First-principles data

LaNi2AsN (Cmcm), r2SCAN cell and atomic positions, with b > c > a
functional: DFT-HSE06
ρ₀λ product along a (constant mean free path approximation): 13.4 ×10⁻¹⁶ Ω m²
b-axis ρ₀λ figure of merit in the constant-mean-free-path approximation: 29.6 ×10⁻¹⁶ Ω m²
ρλ along the c axis at constant λ: 13.1 ×10⁻¹⁶ Ω m²
ρλ product (constant mean free path, from the direction-averaged conductivity): 16.2 ×10⁻¹⁶ Ω m²

R-type MoS2 homobilayer with AbA BcB stacking, sites labeled bottom to top, uppercase for anions, external vertical electric field D/ε0, upward taken as positive, frozen geometry
functional: DFT (LDA)
remark: not checked against measurements
area-normalized OOP electronic polarizability over ε_0 (slope of the potential step ΔV vs. applied field): 10.36 Å

clean copper (111) surface, RuO4 adsorbed on a full inhibitor layer of trichloro(propyl)silane (bound by Si(nPr)Cl3 → SiC3H7Cl2* + Cl*; 2.0 per nm²), less one molecule per cell,, surface cell area 1.48 nm², p = 10 Pa
functional: transition-state theory on optB88-vdW//r²SCAN+rVV10
remark: not checked against measurements; with estimated vibrations
log10 of the equilibrium fractional coverage by the intact molecule at 250 °C, ignoring reactions: 0.0

4H-carborundum, Fe on the Si site (Fe_{Si}), 4H polytype, charge -2, spin 2, on the hexagonal site of Si, about Cs symmetry, nucleus: Si with 4 C at 1.81 to 1.91 Å, 3.08 Å from the atom with the most spin
functional: r²SCAN on HSE06 geometries
remark: sensitive to the k-mesh
Voronoi spin population of the atom: 0.014 electrons

H interstitial near Si3N4 on both polar faces of Al0.25Ga0.75N, 1.7 Å into the amorphous Si3N4 from interface 1, the metal face, (0001), of Al0.25Ga0.75N against Si3N4, bonded to 1 N at charge +1, bonded to 1 Ga at charge -1
functional: DFT-HSE06
remark: one site in one model; the defect moves or rebonds away from this site; this method missed its lab check; includes rebonding
mass-weighted displacement ΔQ between charge states +1 and -1: 6.7 amu^½ Å

gaseous BMeF2, name: difluoro(methyl)borane
functional: ωB97M-V//ωB97X-D3(BJ)
remark: a structure keeps a stray imaginary mode
adiabatic ionization energy: 11.74 eV

polar o-Hf0.75Zr0.25O2 with 6.25% of the cations replaced by Sc and 1.56% of the O sites left vacant as compensation, unstressed, one Hf23Zr7Sc2O63 special quasi-random structure, single-domain, long axis labelled 1, positive 3 along the polarization relative to the fluorite parent phase
functional: DFT (LDA)
remark: not checked against measurements
d33 piezoelectric coefficient: -2.4 pm/V
d31 piezoelectric coefficient: -0.8 pm/V
d32 piezoelectric coefficient: -2.1 pm/V
d15 piezoelectric coefficient: -1.4 pm/V
d24 piezoelectric coefficient: 8.2 pm/V
effective piezoelectric coefficient d33,f of a clamped film along c: -3.45 pm/V

aqueous-phase Si–H hydrolysis by H2O in the SiH(SiH3)2-H cluster model of Si, no further explicit waters, etchant at 1 mol/L, direct path with no adduct
functional: PBE0-D3(BJ)/SMD//B3LYP-D4
remark: this method missed its lab check; the change with temperature is unreliable
log10 of the Eyring rate constant per bond (s⁻¹) in pure water at 80 °C: -13.5
log10 of the Eyring rate constant per bond (s⁻¹) in pure water at 160 °C: -9.4

amorphous Ta2O5 with 4.7 OH per nm², tricarbonyl(trimethylenemethane)ruthenium adsorbed on a full inhibitor layer of bis(dimethylamino)dimethylsilane (bound by SiMe2(NMe2)2 + H* → SiC4H12N* + C2H7N; 3.1 per nm²), less one molecule per cell,, 1.27 nm² cell
functional: rev-vdW-DF2//r²SCAN+rVV10
remark: not checked against measurements; one patch of a glass that a learned potential made; the slab has a lower form
adsorption energy of the intact molecule, negative when bound: -0.41 eV

amorphous HfO2 with 6.7 OH per nm², reaction GeH4 → GeH3* + H* (with the H going to the surface's O), 1.19 nm² cell, gas at 10 Pa
functional: transition-state theory on optB88-vdW//r²SCAN+rVV10
remark: r2SCAN+rVV10 missed its lab check on sticking probabilities; one patch of a glass that a learned potential made; other bonds change too; with estimated vibrations
log k (base 10, k in s⁻¹) for the surface reaction from the adsorbed state at 250 °C: 1.7

the aqueous cleavage of the Si-O bond of Si(CH3)3-OCH2CH3 by water, 3 further explicit waters, in pure water, direct path with no adduct
functional: ωB97M-V/SMD//B3LYP-D4
remark: this method missed its lab check
gas-phase electronic contribution to the activation free energy at 25 °C: 112.4 kJ/mol
continuum solvation contribution to the Gibbs energy of activation at 25 °C: -13.3 kJ/mol
zero-point energy contribution to the Gibbs free energy of activation at 25 °C: -2.1 kJ/mol
finite-temperature enthalpy correction to the Gibbs free energy barrier (without ZPVE) at 25 °C: -3.1 kJ/mol
contribution of the entropy of activation to ΔG‡ at 25 °C (−TΔS‡): 50.8 kJ/mol

amorphous InGaZnO4 of low density (5.53 g/cm³), Zn atom (bonded to 4 O; 3.29 Å from the defect) at an O vacancy holding two H (charge +2; as one H on metal and a hydroxyl; the missing O was bonded to 1 Ga and 2 Zn; nearest metals Ga at 2.1 Å, Zn at 2.2 Å, Zn at 2.5 Å, Zn at 3.3 Å and Ga at 3.9 Å)
functional: LAK on r²SCAN geometries
remark: such values missed their lab check; a learned potential made the glass
C_Q(⁶⁷Zn): 29.8 MHz

added Zn atom in a-Si4O5N2, in charge state 0, mean value across supercells
functional: DFT-r2SCAN
remark: a learned potential made the glass
Zn Bader charge, initial configuration of migration: 0.43 e
initial-state total magnetic moment for migration: 0 Bohr magnetons
distance from Zn to its nearest atom at the start of migration: 2.61 Å
E_strain of the glass (initial state of migration): 1.50 eV

gaseous HfF2(NH2), name: amidodifluorohafnium
functional: ωB97X-D3(BJ)
zero-point vibrational energy (ZPVE): 0.765 eV
harmonic wavenumber of the lowest-frequency vibration: 57 cm^-1
harmonic wavenumber of the highest-frequency mode: 3653 cm^-1

Ge-doped SnO2 (P42/mnm, 6.25% of Sn sites substituted, 1.7×10²¹ cm⁻³), periodic charge-neutral doping, pristine r2SCAN lattice constants, SOC not included
functional: DFT-r2SCAN
remark: not checked against measurements
number of delocalized host-band carriers per dopant atom: 0.00

H-transfer step from adsorbed CCHCH2CHCCH2CH2CO to the Ir(111) surface, CCHCH2CHCCH2CH2CO* → CCHCH2CHCCHCH2CO* + H*
functional: rev-vdW-DF2
remark: this method missed its lab check
activation barrier relative to the adsorbed reactant: 0.97 eV

bare TiN(100), inhibitor layer of butylsilane (bound by SiH3(nBu) → SiC4H11* + ½ H2), 1.78 nm² cell
functional: rev-vdW-DF2//r²SCAN+rVV10
remark: r2SCAN+rVV10 missed its lab check on layers' densities and losses; its electronic state is in doubt; the full layer is unfavourable at 200 °C and 100 Pa
reaction energy per added molecule from 5 to 5.6 per nm²: -0.28 eV
reaction energy per added molecule from 5.6 to 6.2 per nm²: 3.45 eV

Sn_In defect near the interface between amorphous HfO2 and the amorphous In3GaZn2O8 beneath it, depth in a-In3GaZn2O8 = 6.6 Å, relative to interface 1
functional: DFT-r2SCAN
remark: one site in one model; shallow levels aren't counted
q for E_VBM ≤ E_F ≤ E_CBM in a-In3GaZn2O8: 1 e

α-cristobalite SiO2 (101) with silanol number α_OH = 4.9 nm⁻² (single silanols), C atom (in C3H8Si; bonded to 2 H and Si) of the adsorbed product of the step O-SiMe3* + H → O-SiMe2(CH2)* + H2 (earlier: SiMe3(NMe2) binds at O-H and loses NMe2 as HNMe2), surface coverage 0.61 nm⁻²
functional: r²SCAN+rVV10
remark: the product may have lower forms
r(C-H): 1.09 Å
r(C-Si): 1.85 Å
height above the topmost non-hydrogen atom of the adsorbate-free surface: 2.0 Å

the first transition state in the aqueous oxidation of the Si-Si bond of Si(SiH3)2F-SiH3 (a cluster model of silicon) by peracetic acid, 3 further explicit waters, etchant at 1 mol/L, multistep oxidation; at this point: Si-O forms and 2 H transfers
functional: ωB97M-V/SMD//B3LYP-D4
Si-Si Wiberg bond order (bond to the leaving group): 0.93
q_IAO(central Si): 0.58 e
IAO partial charge of the leaving silicon atom: 0.36 e
Wiberg bond order of the Si–O bond being formed: 0.36

product complex of the gas-phase ligand exchange Hf(N(CH3)2)4 + AlH3 → HfH(N(CH3)2)3 + AlH2(N(CH3)2), S = 0
functional: PBE0-D3(BJ)//ωB97X-D3(BJ)
remark: not checked against measurements
H(298 K) − ΣH(free reactants, 298 K): -172.6 kJ/mol

O⁻ + NbOF⁺ ion-pair channel of gas-phase NbO2F under electron impact
functional: r²SCAN-D4//ωB97X-D3(BJ)
remark: not checked against measurements
thermodynamic energy threshold E_thr at 0 K: 13.46 eV

bare W(110), methoxo(methyl)bis(methylcyclopentadienyl)hafnium adsorbed on a full inhibitor layer of (dimethylamino)trimethylsilane (bound by SiMe3(NMe2) → SiC5H14N* + ½ H2; 2.0 per nm²), less one molecule per cell,, 1.48 nm² cell
functional: transition-state theory on rev-vdW-DF2//r²SCAN+rVV10
remark: not checked against measurements; with estimated vibrations
activation energy for molecular desorption from the Arrhenius equation at 250 °C: 1.77 eV
base-10 logarithm of the rate constant for desorption of the intact molecule in s⁻¹ at 150 °C: 1.0
base-10 logarithm of the rate constant for desorption of the intact molecule in s⁻¹ at 250 °C: 5.1
base-10 logarithm of the rate constant for desorption of the intact molecule in s⁻¹ at 350 °C: 7.8

Si(100)(2×1) with 0.5 ML OH and 0.5 ML H paired on each dimer, with OH confined to one side of the row, C atom (in C5H8O2; bonded to 2 C and O) of reacted acetylacetone (enol) (inserted into a surface Si-Si bond), surface coverage 0.85 nm⁻²
functional: PBEsol ΔSCF on r²SCAN+rVV10 geometries
remark: not checked against measurements; other products may be lower
C 1s core-level shift relative to C bonded to O and 2 C in gas-phase Hacac (heavy-atom neighbors at 1.31, 1.38 and 1.49 Å): -2.21 eV

amorphous Al2O3 surface bearing 7.2 OH groups per nm², reaction Mo(CO)6 → Mo(CO)5* + CO at a full inhibitor layer of hexanethiol (bound by HexSH + OH* → C6H13S* + H2O; 4.5 per nm²), less one molecule per cell,, surface cell area 1.11 nm², p = 10 Pa
functional: transition-state theory on HSE06-D3(BJ)//r²SCAN+rVV10
remark: not checked against measurements; from a constrained structure, not a true saddle; one patch of a glass that a learned potential made; the slab has a lower form; with estimated vibrations
common logarithm of the net per-site reaction rate in s⁻¹ at 150 °C, competition from other reactions ignored: -26.5
common logarithm of the net per-site reaction rate in s⁻¹ at 250 °C, competition from other reactions ignored: -21.5
common logarithm of the net per-site reaction rate in s⁻¹ at 350 °C, competition from other reactions ignored: -18.1

niobium(III) nitride (P-6m2), interstitial H atom (H_{i}), most stable position, H coordination: 3 Nb + 6 N
functional: DFT-r2SCAN
shortest hydrogen-niobium distance: 1.78 Å
shortest hydrogen-nitrogen distance: 2.27 Å
H offset from the nearest ideal Nb position: 1.72 Å

the gas-phase dissociative electron attachment e⁻ + SiH(OSiH3) → SiH + SiH3O⁻
functional: ωB97M-V//ωB97X-D3(BJ)
remark: not checked against measurements
thermodynamic energy threshold E_thr at 0 K: 2.15 eV

Mo4F20 crystal, molecular solid crystallizing in C2/m, primitive cell containing 1 formula unit
functional: PBE0-D4//rev-vdW-DF2
remark: the same calculation in rev-vdW-DF2 missed its lab check on differences between like compounds; melting and decomposition are ignored; the crystal's vibrations may need more k-points; a very soft mode may overstate the entropy and pressure
log10 vapour pressure (Pa) at -75 °C: -6.5
log10 vapour pressure (Pa) at -25 °C: -1.2
log10 vapour pressure (Pa) at 25 °C: 2.3
T_subl at p_sat = 1 Torr: 296 K

amorphous oxide with a metal composition of In:Ga:Zn = 2:1:1, Ga atom (bonded to 5 O at 1.88 to 2.19 Å), non-defective cell, melt-quench realization 5
functional: r²SCAN with semicore states
remark: such values missed their lab check; a learned potential made the glass
quadrupole interaction constant C_Q of the ⁷¹Ga nucleus: 11.6 MHz

Cl substituting for Si at the metastable form of the coincidence interface of Si-terminated NiSi2(111) with O-terminated α-quartz SiO2(0001), one solute atom per 0.88 nm², matched at 7:4 surface cells, rotated by 19.1°, SiO2 strained by 2.4% and 2.4%
functional: DFT-r2SCAN
remark: not checked against measurements; an idealized interface, with no sites tried inside the SiO2; the partner has distorted; the clean interface may be only metastable; the conductor would break within itself first; the fracture surfaces are metastable; the bare oxygen-rich face may have a lower form
ΔE_FS of a substitutional solute, bulk NiSi2 site to NiSi2 fracture surface (negative if bound): -5.21 eV

(3 NH2 + 1 NH3) per 4 top Al atoms on AlN(0001), MoO2Cl2 adsorbed, 1.00 nm² periodic slab model
functional: transition-state theory on optB88-vdW//r²SCAN+rVV10
remark: not checked against measurements; includes a surface proton's move; the polar slab has an unscreened field
activation energy for molecular desorption from the Arrhenius equation at 250 °C: 0.67 eV
base-10 logarithm of the rate constant for desorption of the intact molecule in s⁻¹ at 150 °C: 11.3
base-10 logarithm of the rate constant for desorption of the intact molecule in s⁻¹ at 250 °C: 12.9

gas-phase dissociation LaCl3(SMe2)⁺ → LaCl3 + Me2S⁺
functional: ωB97M-V//ωB97X-D3(BJ)
remark: not checked against measurements
ΔE_diss(0 K): 0.73 eV